Relaxed structures from a DFT study of these cases:
- an O vacancy with added H and F near the interface of amorphous Al2O3 on amorphous SiO2
- an O vacancy near the interface of amorphous Al2O3 on amorphous SiO2

They can include metastable forms and reference structures, such as a clean host or a free molecule. Learned potentials proposed many of the starting structures, and made any amorphous part.

A periodic cell (Al52FHO147Si35), relaxed in r2SCAN:
236
Lattice="11 0 0 0 11 0 0 0 24.3453" pbc="T T T"
Al 5.403 0.937 0.122
Al 2.572 2.877 0.083
Si 7.193 7.335 0.149
O 3.058 6.083 0.24
O 4.214 8.639 0.199
O 1.098 1.964 0.366
Si 9.002 5.124 0.413
O 4.103 2.074 0.465
Al 6.098 4.723 0.535
O 2.536 10.361 0.64
Al 1.017 0.242 0.801
Al 10.609 2.829 0.892
O 7.762 4.306 1.139
O 6.176 6.472 1.135
Al 9.919 7.737 1.149
O 8.157 8.303 1.087
O 9.503 1.591 1.235
O 1.926 7.994 1.551
O 5.244 0.153 1.727
O 2.684 3.626 1.736
O 9.618 6.032 1.664
Al 4.237 9.695 1.742
Al 2.5 6.345 1.86
O 5.52 3.949 1.975
Al 4.211 2.854 2.133
O 0.017 3.644 2.422
O 10.598 8.521 2.501
O 5.726 8.599 2.51
O 0.73 10.867 2.538
Al 8.561 1.259 2.602
Al 7.449 9.099 2.631
Al 1.367 9.167 2.805
O 7.574 10.814 2.785
Al 5.515 6.838 2.854
Al 7.17 4.04 2.953
Al 10.287 5.131 3.07
O 1.415 5.611 3.1
O 3.788 6.54 3.112
O 7.132 2.222 3.171
Al 1.634 3.729 3.181
O 3.164 9.749 3.154
Al 5.953 0.818 3.275
O 4.424 1.914 3.61
O 8.765 4.355 3.738
O 6.354 5.52 3.761
O 8.374 8.229 3.818
Al 0.376 0.836 3.968
O 9.666 1.349 3.992
O 1.62 2.069 3.974
Al 10.242 7.974 4.214
O 2.965 4.078 4.363
O 10.209 6.223 4.426
O 1.022 8.507 4.417
Al 2.925 5.821 4.611
O 5.509 10.708 4.616
Al 3.819 10.198 4.715
Al 3.165 2.303 4.952
O 6.115 7.723 5.251
Al 9.37 2.318 5.447
Al 9.146 5.113 5.46
Al 6.2 5.849 5.526
Al 7.921 8.118 5.539
O 0.293 10.85 5.479
O 2.982 0.473 5.612
O 10.732 3.407 5.552
O 3.442 8.693 5.593
O 4.303 6.018 5.809
O 9.811 8.494 5.907
O 7.909 6.311 6.002
Al 1.758 8.29 5.957
O 8.272 3.534 6.109
O 1.808 6.536 6.071
O 7.868 9.902 6.054
Al 6.37 10.798 6.21
Al 4.828 7.981 6.405
Al 9.634 10.285 6.366
Al 1.603 0.083 6.642
O 6.41 1.439 6.629
O 3.334 2.966 6.606
O 5.884 4.404 6.623
O 9.464 1.104 6.712
O 10.184 5.437 6.974
Al 6.89 3.015 7.051
O 5.381 9.604 7.073
Al 10.841 3.827 7.228
Al 4.196 4.526 7.162
O 1.63 9.41 7.42
Al 1.656 5.917 7.734
H 5.468 7.131 7.668
O 1.199 1.365 7.763
O 1.442 4.184 7.794
Al 9.717 6.549 8.216
O 9.962 10.295 8.176
Al 10.408 1.137 8.31
Al 2.508 2.782 8.276
O 3.34 5.922 8.292
O 9.972 2.923 8.51
O 8.522 7.829 8.629
O 0.452 6.841 8.745
O 7.067 3.193 8.847
O 4.192 3.524 8.754
Al 5.434 9.555 8.821
O 3.812 8.561 8.878
O 7.12 10.287 9.032
O 8.648 5.432 9.126
Al 4.545 6.878 9.224
Al 2.19 9.165 9.154
Al 8.712 9.519 9.155
Al 8.689 3.664 9.514
O 5.88 5.611 9.506
Al 7.382 6.649 9.527
O 4.896 0.132 9.573
Al 5.607 3.854 9.711
O 6.022 8.07 9.798
O 1.962 2.585 9.987
F 0.596 4.811 10.116
O 2.253 10.676 10.054
Al 6.593 0.541 10.196
O 10.74 0.886 10.175
O 8.146 1.336 10.463
Al 0.559 6.604 10.632
O 1.87 7.91 10.588
Al 1.448 1.132 10.825
O 9.083 9.93 10.815
Al 3.922 10.828 11.031
Si 9.392 0.477 11.069
O 10.099 7.399 11.069
O 9.124 3.819 11.177
O 4.236 6.835 11.159
O 5.776 3.116 11.277
Al 1.51 3.809 11.289
O 7.535 6.898 11.323
Al 5.858 7.624 11.552
Si 3.089 7.887 11.734
O 3.91 9.242 11.725
O 5.818 0.126 11.781
O 3.068 3.946 11.997
O 2.899 0.836 12.109
O 0.719 2.398 12.18
O 1.068 5.637 12.159
Si 8.954 7.187 12.166
O 9.716 0.841 12.607
Si 8.889 4.346 12.666
Si 6.148 3.331 12.839
O 7.331 4.381 13.038
O 9.344 5.856 12.975
O 6.001 8.187 13.136
O 2.495 7.492 13.172
O 8.637 8.372 13.212
Si 10.55 2.05 13.306
Si 6.086 0.417 13.377
O 6.646 1.92 13.484
O 9.731 3.38 13.648
Si 3.379 3.868 13.557
Si 1.617 6.18 13.611
O 4.97 3.975 13.741
Si 3.141 0.91 13.75
Si 7.245 8.746 13.98
O 4.617 0.345 14.054
O 7.102 10.373 14.056
O 2.936 2.44 14.213
O 2.551 5.054 14.307
O 2.086 10.977 14.531
O 0.449 6.611 14.622
O 0.05 1.533 14.732
O 7.27 8.071 15.428
Si 0.975 0.533 15.585
Si 10.877 6.566 16.138
O 0.13 10.336 16.207
O 9.688 5.487 16.383
O 10.247 7.997 16.546
O 1.702 1.303 16.778
Si 6.881 7.954 16.983
O 1.118 6.222 17.099
O 5.387 7.357 17.149
Si 10.635 9.331 17.364
O 7.022 9.492 17.557
O 8.17 1.219 17.708
O 1.665 3.718 17.652
O 7.752 6.772 17.664
Si 8.806 5.555 17.758
O 3.174 8.312 17.881
O 8.172 4.051 17.967
Si 1.817 2.188 18.102
Si 1.852 5.242 18.139
O 3.414 5.68 18.1
Si 4.207 7.101 18.202
O 9.427 9.98 18.195
Si 7.97 10.648 18.247
O 0.716 8.975 18.492
Si 8.012 2.58 18.654
O 3.271 1.954 18.782
O 9.777 6.054 18.957
Si 2.224 8.967 19.007
O 0.725 1.69 19.217
O 6.529 2.362 19.3
O 2.683 10.468 19.286
O 1.165 5.325 19.616
O 4.734 7.181 19.748
O 7.345 10.873 19.732
Si 3.342 0.789 19.91
O 9.068 2.524 19.902
Si 10.73 5.79 20.239
O 4.851 0.49 20.275
Si 6.348 1.05 20.257
O 2.383 8.046 20.325
Si 0.808 1.394 20.831
Si 3.739 7.476 21.009
O 9.851 4.76 21.113
O 2.401 1.241 21.171
O 0.017 0.094 21.347
Si 9.626 3.198 21.282
O 0.022 6.957 21.281
O 0.099 2.607 21.617
O 6.645 1.458 21.758
O 3.491 6.194 21.939
O 4.392 8.668 21.889
O 9.91 9.006 22.24
O 8.597 2.93 22.499
Si 0.052 7.893 22.586
Si 10.156 10.546 22.627
O 8.754 0.325 22.802
Si 7.764 1.594 22.902
O 1.556 8.419 22.878
O 2.659 3.959 23.124
Si 5.133 9.088 23.233
Si 3.585 5.267 23.271
O 5.325 10.646 23.341
O 6.496 8.214 23.377
O 5.141 4.826 23.49
O 8.111 6.158 23.833
O 10.583 7.263 24
O 10.929 10.524 24.037
O 10.14 4.175 24.232
O 6.919 1.757 24.264
Al 2.395 8.706 24.329

A periodic cell (Al52FHO147Si35), relaxed in r2SCAN:
236
Lattice="11 0 0 0 11 0 0 0 24.3453" pbc="T T T"
Al 2.212 8.81 0.045
Al 5.462 0.948 0.101
Al 2.55 2.772 0.089
Si 7.126 7.36 0.214
O 4.048 8.951 0.234
O 1.001 1.972 0.282
Si 8.926 5.17 0.407
O 3.235 6.005 0.355
O 4.105 1.997 0.474
Al 6.05 4.791 0.623
O 1.784 10.276 0.839
Al 0.37 0.361 0.904
Al 10.653 2.954 0.885
O 8.174 8.354 1.027
Al 9.927 7.771 1.068
O 7.734 4.321 1.172
O 9.735 1.545 1.343
O 6.204 6.502 1.285
O 9.566 6.083 1.645
O 1.953 7.937 1.567
O 5.374 0.141 1.701
O 2.644 3.488 1.755
Al 2.664 6.409 1.931
Al 4.504 9.615 1.872
O 5.495 3.905 2.001
Al 4.196 2.794 2.141
O 0.052 3.777 2.413
O 10.601 8.591 2.393
O 5.872 8.645 2.523
Al 7.6 9.14 2.584
Al 1.393 9.378 2.583
Al 8.646 1.287 2.661
O 0.494 10.994 2.703
O 7.686 10.837 2.808
Al 7.143 4.024 2.975
Al 10.162 5.155 3.05
O 7.173 2.22 3.146
Al 5.668 6.939 3.149
O 3.244 9.866 3.063
Al 1.683 3.791 3.216
O 1.637 5.643 3.191
O 3.925 6.664 3.197
Al 6.008 0.826 3.27
O 4.443 1.855 3.615
O 8.742 4.364 3.768
O 6.363 5.42 3.848
O 8.432 8.189 3.763
Al 0.346 0.945 4.115
O 9.634 1.447 4.105
O 1.593 2.174 4.097
Al 10.348 8.022 4.125
O 1.085 8.63 4.288
O 3.114 4.072 4.353
O 10.257 6.245 4.393
Al 2.989 5.832 4.583
O 5.553 10.699 4.595
Al 3.829 10.263 4.672
Al 3.199 2.333 4.977
O 6.107 7.664 5.053
Al 9.198 5.127 5.491
Al 8.003 8.107 5.48
O 3.482 8.735 5.522
O 3.001 0.502 5.622
Al 9.316 2.354 5.566
O 10.659 3.473 5.627
Al 6.233 5.781 5.59
O 0.293 10.911 5.578
O 4.332 6.042 5.84
Al 1.779 8.346 5.848
O 9.88 8.525 5.829
O 7.926 6.341 6.008
O 7.904 9.871 6.03
O 1.834 6.597 6.053
O 8.225 3.585 6.168
Al 6.408 10.776 6.188
Al 4.853 7.954 6.301
Al 9.67 10.285 6.381
O 6.432 1.421 6.62
O 3.331 2.988 6.642
Al 1.644 0.104 6.684
O 5.864 4.389 6.692
O 9.424 1.108 6.79
O 10.206 5.494 7.009
O 5.437 9.55 7.024
Al 6.863 2.998 7.099
Al 4.179 4.545 7.207
Al 10.842 3.874 7.3
O 1.682 9.415 7.392
H 5.539 7.145 7.599
Al 1.671 5.975 7.711
O 1.213 1.391 7.795
O 1.454 4.234 7.819
O 10.002 10.274 8.191
Al 10.422 1.139 8.341
Al 2.501 2.809 8.302
O 3.355 5.947 8.29
Al 9.748 6.547 8.298
O 9.981 2.936 8.555
O 8.551 7.822 8.655
O 4.178 3.541 8.8
O 0.485 6.858 8.78
Al 5.465 9.539 8.779
O 7.045 3.17 8.889
O 3.844 8.567 8.868
O 7.151 10.28 8.995
Al 2.218 9.168 9.132
O 8.656 5.413 9.16
Al 4.567 6.893 9.219
Al 8.74 9.514 9.165
O 4.93 0.121 9.534
O 5.89 5.621 9.493
Al 7.395 6.646 9.536
Al 8.672 3.636 9.563
Al 5.598 3.875 9.747
O 6.05 8.072 9.784
O 1.953 2.607 10.005
O 2.282 10.687 10.026
Al 6.625 0.534 10.155
O 10.76 0.873 10.195
F 0.555 4.813 10.159
O 8.176 1.343 10.424
O 1.896 7.934 10.599
Al 0.586 6.623 10.658
Al 1.469 1.135 10.828
O 9.071 9.939 10.832
Al 3.95 10.837 10.998
Si 9.401 0.484 11.078
O 4.258 6.848 11.15
O 10.113 7.41 11.08
O 9.074 3.803 11.23
O 5.798 3.2 11.328
Al 1.511 3.819 11.313
O 7.547 6.902 11.332
Al 5.873 7.645 11.546
O 5.841 0.164 11.749
Si 3.12 7.904 11.735
O 3.95 9.256 11.709
O 3.074 3.95 12.017
O 2.92 0.843 12.081
O 0.727 2.397 12.196
O 1.104 5.665 12.171
Si 8.965 7.191 12.179
O 9.697 0.867 12.614
Si 8.892 4.352 12.718
Si 6.159 3.367 12.894
O 9.371 5.862 12.981
O 7.348 4.402 13.146
O 6.005 8.195 13.135
O 2.547 7.504 13.179
O 8.638 8.364 13.237
Si 10.558 2.053 13.322
Si 6.097 0.432 13.356
O 6.649 1.934 13.496
Si 3.381 3.866 13.577
Si 1.653 6.204 13.624
Si 3.147 0.902 13.726
O 9.764 3.394 13.683
O 4.966 3.986 13.791
O 4.624 0.338 14.023
Si 7.241 8.755 13.988
O 7.112 10.384 14.031
O 2.938 2.426 14.206
O 2.554 5.055 14.327
O 2.081 10.954 14.474
O 0.485 6.654 14.626
O 0.052 1.508 14.738
O 7.227 8.104 15.447
Si 0.997 0.502 15.563
Si 10.904 6.568 16.138
O 0.156 10.322 16.219
O 9.699 5.499 16.341
O 10.273 7.991 16.569
O 1.779 1.266 16.724
Si 6.867 7.957 17.009
O 1.134 6.174 17.093
O 5.389 7.327 17.211
Si 10.638 9.334 17.383
O 1.632 3.658 17.639
O 7.774 6.781 17.648
O 7.003 9.488 17.599
O 8.168 1.213 17.655
Si 8.818 5.554 17.717
O 8.175 4.053 17.89
O 3.123 8.193 17.883
Si 1.816 2.126 18.071
Si 1.852 5.177 18.132
O 3.425 5.591 18.114
Si 4.194 7.026 18.238
O 9.415 9.985 18.189
Si 7.96 10.663 18.248
O 0.703 8.985 18.528
Si 7.999 2.586 18.58
O 3.253 1.93 18.791
O 9.793 6.022 18.924
Si 2.222 8.913 19.005
O 0.714 1.545 19.137
O 6.495 2.391 19.18
O 2.769 10.397 19.206
O 1.161 5.261 19.605
O 7.343 10.951 19.728
O 9.045 2.531 19.838
O 4.69 7.13 19.795
Si 3.338 0.731 19.882
Si 6.316 1.131 20.205
Si 10.728 5.747 20.218
O 4.853 0.494 20.261
O 2.358 8.026 20.348
Si 0.777 1.329 20.768
O 2.353 1.101 21.134
O 9.806 4.747 21.094
Si 3.7 7.451 21.057
Si 9.662 3.168 21.21
O 10.877 0.134 21.343
O 0.064 6.905 21.253
O 0.183 2.66 21.445
O 6.558 1.7 21.673
O 4.325 8.678 21.916
O 3.472 6.19 22.021
O 9.866 8.941 22.091
O 8.459 0.158 22.514
O 8.751 2.769 22.479
Si 0.03 7.884 22.522
Si 9.932 10.49 22.516
Si 7.713 1.563 22.782
O 1.501 8.467 22.875
O 2.712 3.925 23.188
Si 5.037 9.179 23.242
O 5.336 10.724 23.247
Si 3.643 5.229 23.33
O 5.217 4.821 23.494
O 6.325 8.23 23.51
O 8.015 6.189 23.843
O 10.538 7.24 23.922
O 10.467 10.542 24.017
O 6.999 1.718 24.218
O 10.057 4.219 24.218

A periodic cell (Al52FHO147Si35, charge +2), relaxed in HSE06:
236
Lattice="11 0 0 0 11 0 0 0 24.3453" pbc="T T T"
Al 5.385 1.007 0.124
Al 2.402 8.329 0.053
Al 2.531 2.91 0.163
O 2.919 6.318 0.243
Si 7.118 7.405 0.262
O 1.082 1.955 0.396
Si 8.923 5.154 0.434
O 4.194 8.691 0.37
O 4.108 2.167 0.535
Al 6.045 4.817 0.609
O 2.346 10.247 0.584
Al 0.868 0.207 0.709
Al 10.55 2.813 0.847
O 9.492 1.532 1.193
O 7.689 4.345 1.197
O 6.082 6.538 1.227
Al 9.844 7.759 1.207
O 8.086 8.297 1.258
Al 3.82 10.039 1.548
O 5.149 0.188 1.738
O 9.573 6.037 1.675
O 1.876 7.936 1.715
O 2.678 3.718 1.806
Al 2.434 6.274 1.974
O 5.48 4.116 2.12
Al 4.214 2.952 2.185
O 10.957 3.566 2.406
Al 8.517 1.251 2.539
O 0.619 10.845 2.466
O 10.515 8.527 2.575
Al 7.419 9.08 2.824
Al 1.266 9.183 2.815
O 7.507 10.824 2.788
Al 7.17 4.089 3.012
Al 10.364 5.153 3.006
Al 5.472 6.759 2.953
O 5.83 8.439 3.036
O 7.112 2.256 3.125
O 1.256 5.522 3.058
O 3.072 9.872 3.128
Al 5.949 0.843 3.244
Al 1.547 3.676 3.224
O 3.736 6.396 3.253
O 4.431 1.974 3.635
O 8.794 4.363 3.752
Al 0.325 0.846 3.861
O 9.621 1.355 3.938
O 1.658 1.973 3.88
O 6.39 5.595 4.009
O 8.395 8.374 4.089
O 10.19 6.283 4.345
Al 10.202 8.018 4.301
O 2.807 4.016 4.512
O 0.968 8.593 4.48
Al 3.875 10.271 4.613
O 5.547 10.846 4.689
Al 3.05 5.717 4.804
Al 3.144 2.249 4.943
Al 9.475 2.404 5.333
O 10.944 3.345 5.384
Al 9.2 5.207 5.36
O 0.218 10.909 5.426
O 3.581 8.783 5.542
O 2.972 0.479 5.559
Al 6.264 5.907 5.798
Al 7.909 8.236 5.791
Al 1.891 8.374 5.898
O 4.363 5.662 6.009
O 8.538 3.675 6.143
O 8.1 6.399 6.14
O 1.997 6.635 6.083
O 7.947 10.05 6.111
Al 6.477 0.031 6.232
O 6.133 7.684 6.155
O 9.825 8.378 6.166
Al 9.672 10.454 6.391
Al 1.563 0.151 6.541
O 9.486 1.277 6.702
O 6.565 1.653 6.679
O 3.495 2.786 6.729
O 10.444 5.512 6.777
Al 4.742 8.513 6.799
O 6.179 4.452 6.903
Al 10.963 3.873 7.019
Al 4.452 4.232 7.097
Al 7.272 3.1 7.164
O 1.695 9.524 7.303
O 5.55 9.975 7.254
Al 9.677 6.921 7.553
O 1.214 1.449 7.672
O 1.552 4.256 7.681
Al 1.52 5.997 7.665
O 10.08 10.489 8.137
Al 2.384 2.773 8.223
Al 10.464 1.294 8.318
O 10.158 3.106 8.407
O 3.928 8.566 8.422
O 0.322 7.075 8.463
O 8.651 8.133 8.476
O 3.069 6.131 8.709
H 3.469 7.045 8.675
O 8.738 5.72 8.823
O 7.445 3.337 8.949
O 4.312 3.861 8.905
Al 2.409 9.377 8.96
Al 5.715 9.575 8.98
Al 8.878 9.729 9.16
O 7.276 10.416 9.271
Al 9.051 4.07 9.393
Al 7.731 7.017 9.469
O 6.178 7.924 9.647
O 4.986 0.019 9.704
Al 5.935 3.717 9.782
O 1.872 2.74 9.937
O 2.383 10.835 9.923
O 10.788 1.009 10.155
Al 3.867 5.289 10.187
Al 0.484 7.075 10.22
F 1.139 5.416 10.272
O 1.876 8.184 10.261
O 5.678 5.336 10.402
Al 6.606 0.631 10.49
Al 1.533 1.203 10.798
O 9.466 9.853 10.767
O 8.235 1.205 10.883
O 9.869 4.116 10.942
O 5.869 2.422 10.991
O 3.988 6.854 11.144
Al 3.981 10.796 11.122
Si 9.588 0.39 11.174
O 7.724 6.789 11.198
Al 5.851 7.04 11.289
O 10.215 7.331 11.265
Al 1.278 3.87 11.351
O 3.151 4.275 11.564
Si 2.874 7.952 11.615
O 3.609 9.297 11.879
O 5.736 10.956 11.931
O 3.019 0.974 12.018
O 7.581 3.965 12.086
O 0.84 2.288 12.196
Si 8.975 7.097 12.241
Si 9.15 4.266 12.404
Si 6.385 2.995 12.495
O 10.086 0.564 12.695
O 0.84 4.858 12.723
O 1.86 7.304 12.655
O 5.961 7.852 12.821
O 5.239 3.956 13.112
O 9.192 5.727 13.062
Si 3.634 4.102 13.175
O 8.521 8.269 13.229
Si 10.675 1.931 13.338
O 9.63 3.133 13.408
Si 6.026 0.305 13.495
O 6.769 1.761 13.451
Si 1.571 5.976 13.591
Si 3.168 1.151 13.658
O 3.064 2.755 13.864
Si 7.019 8.481 13.861
O 3.061 5.378 13.974
O 6.846 10.096 14.119
O 4.582 0.568 14.155
O 2.06 0.267 14.393
O 0.654 6.466 14.784
O 0.046 1.684 14.867
O 6.952 7.788 15.298
Si 1.028 0.63 15.602
Si 10.96 6.543 16.238
O 0.278 10.351 16.169
O 9.779 5.453 16.435
O 10.324 8.01 16.467
O 1.84 1.357 16.756
Si 6.83 7.863 16.906
O 1.136 6.28 17.29
O 5.374 7.286 17.282
Si 10.677 9.351 17.293
O 7.065 9.431 17.352
O 8.11 1.202 17.598
O 7.784 6.739 17.557
O 1.702 3.748 17.66
Si 8.816 5.522 17.751
O 8.163 4.024 17.932
O 3.168 8.291 17.942
O 9.431 10.019 18.04
Si 1.871 2.223 18.102
Si 7.944 10.613 18.097
Si 1.847 5.231 18.268
O 3.405 5.67 18.302
Si 4.191 7.094 18.326
O 0.691 8.991 18.478
Si 7.979 2.537 18.582
O 3.298 1.992 18.825
O 9.73 6.05 18.984
Si 2.19 8.985 19.013
O 0.743 1.692 19.158
O 6.503 2.312 19.241
O 2.639 10.497 19.233
O 7.285 10.803 19.576
O 1.089 5.215 19.704
O 9.037 2.444 19.83
Si 3.324 0.779 19.899
O 4.702 7.252 19.87
O 4.824 0.418 20.235
Si 6.319 0.979 20.162
Si 10.649 5.721 20.275
O 2.329 8.119 20.378
Si 0.786 1.388 20.766
O 9.7 4.699 21.082
Si 3.657 7.517 21.08
O 2.364 1.21 21.156
Si 9.579 3.126 21.205
O 10.936 0.113 21.25
O 10.982 6.817 21.378
O 0.084 2.616 21.534
O 6.603 1.368 21.679
O 3.393 6.199 21.964
O 4.291 8.63 22.066
O 9.925 8.959 22.11
O 8.602 2.8 22.448
Si 10.089 10.504 22.498
Si 10.994 7.844 22.6
O 8.644 0.186 22.707
Si 7.724 1.498 22.813
O 1.499 8.296 22.963
O 2.519 4.065 23.279
Si 3.464 5.353 23.326
Si 5.05 9.14 23.353
O 5.11 10.71 23.405
O 6.459 8.35 23.526
O 4.989 4.897 23.645
O 7.971 6.192 23.918
O 10.82 10.535 23.922
O 10.428 7.322 24.03
O 6.92 1.714 24.203
O 10.024 4.176 24.241

A periodic cell (Al52FHO147Si35, charge +2), relaxed in HSE06:
236
Lattice="11 0 0 0 11 0 0 0 24.3453" pbc="T T T"
Al 5.346 0.994 0.118
Al 2.379 8.272 0.083
Al 2.481 2.894 0.214
O 2.895 6.277 0.285
Si 7.09 7.378 0.291
O 1.044 1.918 0.411
O 4.171 8.655 0.361
Si 8.886 5.115 0.483
O 4.063 2.146 0.561
Al 6.002 4.79 0.634
O 2.325 10.199 0.602
Al 0.855 0.166 0.717
Al 10.515 2.776 0.86
O 9.434 1.504 1.165
O 6.031 6.516 1.236
O 7.648 4.323 1.26
Al 9.827 7.7 1.261
O 8.068 8.244 1.302
Al 3.806 9.998 1.555
O 5.125 0.159 1.731
O 9.54 5.973 1.738
O 1.861 7.892 1.75
O 2.601 3.665 1.875
Al 2.405 6.225 2.025
O 5.421 4.083 2.139
Al 4.152 2.923 2.219
O 10.907 3.521 2.425
Al 8.475 1.217 2.517
O 0.616 10.817 2.48
O 10.506 8.504 2.607
Al 1.259 9.146 2.845
O 7.475 10.796 2.787
Al 7.402 9.053 2.857
Al 7.092 4.055 3.049
Al 5.43 6.748 2.959
O 5.804 8.424 3.045
O 7.07 2.219 3.125
Al 10.374 5.104 3.064
O 1.213 5.488 3.099
O 3.069 9.831 3.143
Al 5.915 0.804 3.244
O 3.705 6.364 3.304
Al 1.471 3.651 3.354
O 4.395 1.921 3.645
Al 0.292 0.806 3.869
O 9.607 1.371 3.899
O 8.723 4.18 3.919
O 1.601 1.947 3.986
O 6.377 5.592 3.98
O 8.392 8.426 4.142
O 10.1 6.299 4.306
Al 10.189 8.037 4.355
O 2.83 3.978 4.55
O 0.97 8.566 4.519
Al 3.863 10.222 4.637
O 5.528 10.832 4.713
Al 3.067 5.678 4.888
Al 3.144 2.2 4.97
Al 9.444 2.715 5.034
O 10.945 3.675 5.143
O 0.169 10.872 5.418
Al 9.23 5.335 5.452
O 2.947 0.426 5.577
O 3.575 8.762 5.595
Al 6.271 5.928 5.779
Al 7.938 8.249 5.857
Al 1.888 8.325 5.948
O 4.402 5.64 6.063
O 8.023 6.405 6.108
O 2.019 6.599 6.14
O 7.971 10.107 6.117
Al 6.469 0.04 6.238
O 6.121 7.717 6.193
O 9.819 8.267 6.215
Al 9.59 10.787 6.332
O 8.805 3.829 6.364
Al 1.527 0.074 6.54
O 9.614 1.568 6.539
O 6.738 1.656 6.646
O 3.578 2.723 6.745
O 6.269 4.355 6.723
Al 10.836 3.902 6.904
O 10.539 5.649 6.867
Al 4.732 8.521 6.873
Al 4.567 4.163 7.074
Al 7.42 3.113 7.156
O 1.639 9.482 7.34
O 5.553 10.001 7.296
O 1.526 4.184 7.468
O 1.201 1.423 7.61
Al 1.407 5.93 7.696
Al 9.825 7.086 7.688
Al 2.33 2.748 8.079
O 9.964 10.716 8.08
Al 10.492 1.436 8.291
O 10.234 3.205 8.458
O 8.692 8.264 8.525
O 3.875 8.552 8.458
O 0.416 7.17 8.604
H 3.363 6.994 8.718
O 8.773 5.851 8.826
O 2.976 6.082 8.815
O 7.518 3.416 8.934
O 4.501 3.972 8.876
Al 2.333 9.281 9.027
Al 5.737 9.681 9.03
Al 8.907 9.859 9.189
O 7.296 10.507 9.333
Al 9.096 4.199 9.373
Al 7.761 7.137 9.486
O 5.029 0.207 9.656
O 6.186 8.015 9.668
O 1.991 2.74 9.824
Al 6.043 3.805 9.796
F 0.83 5.098 9.787
O 2.369 10.821 9.894
O 10.84 1.145 10.136
Al 3.976 5.322 10.169
O 5.777 5.411 10.44
Al 0.566 6.861 10.432
O 1.899 8.113 10.435
Al 6.644 0.761 10.505
Al 1.572 1.259 10.725
O 9.532 10.024 10.778
O 8.273 1.352 10.897
O 5.94 2.548 11.039
O 9.711 4.235 10.988
Al 3.992 10.901 11.018
Al 1.373 4.002 11.122
Si 9.639 0.559 11.169
O 4.03 6.817 11.236
O 7.745 6.899 11.214
O 10.203 7.502 11.209
Al 5.885 7.11 11.317
O 3.184 4.251 11.492
O 3.879 9.32 11.624
Si 3.018 8.026 11.674
O 5.76 0.076 11.914
O 2.953 0.96 11.993
O 1.074 5.681 11.985
O 0.891 2.602 12.143
Si 9.007 7.249 12.224
O 7.527 4.107 12.361
Si 9.094 4.42 12.469
Si 6.355 3.072 12.586
O 10.191 0.8 12.663
O 5.978 7.896 12.862
O 2.236 7.714 13.039
Si 3.566 4.061 13.13
O 9.254 5.894 13.065
O 5.162 3.993 13.166
O 8.536 8.405 13.225
Si 10.773 2.16 13.318
Si 1.626 6.262 13.443
Si 6.012 0.349 13.493
O 6.723 1.821 13.525
O 9.772 3.388 13.475
Si 3.134 1.111 13.639
O 3.031 2.713 13.838
O 2.85 5.282 13.88
Si 7.037 8.545 13.881
O 4.544 0.534 14.127
O 6.83 10.154 14.137
O 2.024 0.226 14.363
O 0.529 6.387 14.579
O 0.169 1.834 14.829
O 6.988 7.825 15.305
Si 1.012 0.662 15.568
Si 10.95 6.514 16.1
O 0.167 10.43 16.109
O 9.749 5.465 16.373
O 10.396 8.011 16.353
O 1.858 1.301 16.751
Si 6.825 7.862 16.91
O 1.167 6.195 17.09
Si 10.675 9.349 17.219
O 5.378 7.257 17.277
O 7.025 9.429 17.369
O 8.133 1.178 17.579
O 7.79 6.741 17.55
O 1.633 3.691 17.659
Si 8.822 5.521 17.719
O 8.189 4.011 17.905
O 3.149 8.217 17.922
O 9.409 9.941 18.001
Si 1.85 2.171 18.1
Si 7.946 10.593 18.088
Si 1.835 5.204 18.166
O 3.404 5.602 18.193
Si 4.18 7.027 18.298
O 0.712 9.002 18.391
Si 7.997 2.521 18.555
O 3.277 1.982 18.833
O 9.744 6.049 18.945
Si 2.194 8.961 18.978
O 0.73 1.603 19.144
O 6.516 2.3 19.207
O 2.686 10.463 19.165
O 1.111 5.303 19.618
O 7.31 10.8 19.574
O 9.048 2.416 19.805
Si 3.329 0.742 19.877
O 4.643 7.154 19.86
Si 6.33 0.974 20.14
O 4.836 0.407 20.205
Si 10.665 5.726 20.239
O 2.312 8.132 20.371
Si 0.773 1.307 20.756
O 9.755 4.657 21.025
O 2.352 1.117 21.138
Si 3.622 7.483 21.078
O 10.907 0.046 21.25
Si 9.598 3.09 21.18
O 10.96 6.795 21.383
O 0.092 2.553 21.515
O 6.598 1.37 21.657
O 3.339 6.186 21.995
O 4.309 8.586 22.045
O 9.882 8.911 22.16
O 8.61 2.779 22.42
Si 10.057 10.464 22.514
Si 10.959 7.795 22.635
O 8.62 0.169 22.712
Si 7.71 1.492 22.801
O 1.467 8.245 22.995
O 2.481 4.042 23.319
Si 5.033 9.113 23.349
Si 3.43 5.327 23.352
O 5.08 10.686 23.403
O 6.45 8.338 23.556
O 4.959 4.871 23.657
O 10.8 10.511 23.929
O 7.936 6.151 23.962
O 10.399 7.264 24.071
O 6.877 1.717 24.176
O 9.974 4.14 24.263
